Simulation summary

formula & space group & case & functional & remark & specific surface energy [J/m2] \\
\hline
Sr$_2$Au(001) surface & Pnnm, #58 & 11.2 Å film & BLYP & doubtful: it includes the strain energy of another functional's geometry & 0.35 \\
BaIrIn$_2$(001) surface & Cmcm, #63 & 4.0 Å film & DFT (r2SCAN) & - & 0.85 \\
Pt$_4$Cu(100) surface & I4/m, #87 & 9.1 Å film & DFT (LDA) & doubtful: it includes the strain energy of another functional's geometry & 3.05 \\
PdAu$_2$Sn$_2$Sb$_2$(110) surface & C2/m, #12 & 11.9 Å film & PET-OMAD-S (machine-learned potential) & - & 0.72 \\
IrBiS(100) surface & Pca2$_1$, #29 & 9.2 Å film & SevenNet-l3i5+D3(BJ) (machine-learned potential) & - & 1.22 \\
Zr$_8$Au(100) surface & I4/mmm, #139 & 9.6 Å film & HISS & doubtful: it includes the strain energy of another functional's geometry & 1.90 \\
Ca6GaAl & I4/mmm & (100) surface, 13.1 Å film & vdW-DF3-opt1 & doubtful: it includes the strain energy of another functional's geometry & 0.66 \\
RhCu$_4$Al$_5$(110) surface & P4/m, #83 & 9.3 Å film & DFT (r2SCAN) & - & 1.66 \\
AlB2-type titanium diboride(10$\bar{1}$1) surface & - & 6.1 Å film & hybrid DFT (HSE06) & doubtful: it includes the strain energy of another functional's geometry & 3.39 \\
MoMnGaC & P-3m1 & (11-20) surface, 7.4 Å film & DFT-PBEsol & - & 2.41 \\
LaNi$_4$Ge$_2$(101) surface & I4/mcm, #140 & 5.2 Å film & hybrid DFT (HSE06) & doubtful: it includes the strain energy of another functional's geometry & 1.32 \\
Mg$_5$Zn$_4$Al$_4$(101) surface & I4/m, #87 & 11.3 Å film & DFT (r2SCAN) & - & 0.90 \\